DFT results

DFT (r2SCAN) predicts that Mg₇InSn₂ (I4/mmm) has a mean imaginary part of the interband dielectric function from 800 to 2500 nm of 19. DFT (r2SCAN) predicts that Gd₃Mg₃TlIn₂ (P-62m) has a resistivity–mean free path product along the worst axis of 244 ×10⁻¹⁶ Ω m². DFT (r2SCAN) predicts that La₄IrPtAu₂ (P2/m) has a computed band gap with SOC of 0.00 eV. hybrid DFT (HSE06) gives Ba₂LaTeO₆ (C2/m) a computed VBM–CBM gap of 0.00 eV.